TiHfSi2 (space group P21/m, No. 11) by PBEsol → mean density of states in a window of roughly ±0.2 eV centred on EF 0.281 states/eV per atom
ZrCoBi (space group F-43m), (110) surface, 4.4 Å film by HSE03 → electron affinity 3.5 eV
In2TeSe (space group R3m, No. 160), nanosheet, 1-layer-thick film by PBE+D3(BJ) (remark: doubtful) → electron affinity 4.1 eV
Pd4S (1 0 0) surface (space group P-421c, No. 114), 10.2 Å thick layer by SevenNet-l3i5 (machine-learned potential) → γ_surf 1.0 J/m^2
RbGeCl3 (space group P21/m), (100) surface, 16.4 Å film by SCAN (remark: doubtful: it includes the strain energy of another functional's geometry) → γ_surf 0.1 J/m^2
AgCuIn4 (space group I422) by PBEsol → mean density of states in a window of roughly ±0.4 eV centred on EF 0.394 states/eV per atom
zinc-blende CdSe (1 1 0) surface, 6.5 Å thick layer by HSE06@PBE → electron affinity 3.9 eV [experimental value: CdSe (wurtzite, P63mc): electron affinity 4.95 eV (300 K)]
SiGe (space group Cm, No. 8), indium substituting for silicon (InSi) (site 3 of 5), on 1 of 15 sublattice sites by GFN1-xTB (tight binding) → theoretical largest energy gap near the Fermi level 0.267 eV, theoretical gap between the highest occupied and lowest unoccupied levels 0.000 eV [experimental value: Si0.5Ge0.5 (alloy, amorphous): optical gap 1.45 eV (film, hydrogenated a-Si,Ge:H, about 50 at.% Ge, glow discharge, Tauc plot)]
NbTiSiGe (space group Cm, No. 8) by PET-OMat-S (machine-learned potential) → mean atomic volume 16 Å3/atom
CaBaF4 (11-20) surface (space group R-3m, No. 166), 8.4 Å thick layer by PBE → valence band maximum below the vacuum level 6.5 eV
Sn2SiGeO8 (space group P1, No. 1) by HSE06 → theoretical bandgap 4.2 eV
Al2Ga2InAs5 (space group Cm, No. 8), silicon substituting for gallium (SiGa) (site 1 of 2), on 1 of 6 sublattice sites by LDA → theoretical gap between the highest occupied and lowest unoccupied levels 0.000 eV
NaKSe (1 1 0) surface (space group F-43m, No. 216), 5.2 Å thick layer by PBEsol → electron affinity 1.7 eV
GaIn3Se4 (space group Cm, No. 8), biaxially strained by +1% in the (10-10) plane by PBE+D3(BJ) → theoretical largest energy gap near the Fermi level 0.278 eV, theoretical gap between the highest occupied and lowest unoccupied levels 0.278 eV
FeB-type TiSi (1 0 0) surface, 9.7 Å thick layer by optB86b-vdW → vacuum work function 3.2 eV
MgS (10-10) surface (space group P63mc, No. 186), 6.9 Å thick layer by PBEsol → valence band maximum below the vacuum level 6.1 eV